Computed values

With r²SCAN, we obtain for vanadium diffusing interstitially in rutile stannic oxide (path: the lowest for long-range travel along one line, charge +3) (remark: not checked against measurements) a migration barrier of 0.73 eV and an activation volume for migration (positive when the barrier increases with pressure) of 2.6 Å3. Calculations on vacancy-mediated rhodium diffusion in niobium disilicide [P6222, no. 180] (substitutional on the Nb site, paired with V_Nb) with r²SCAN (remark: not checked against measurements; an upper bound; activation energies built on it missed their lab check) yield an energy barrier for migration parallel to [001] of 4.92 eV, an upper bound on the migration barrier for three-dimensional diffusion of 5.11 eV and a highest transition-state energy among the impurity hops, referenced to the ground-state impurity–vacancy complex of 4.09 eV.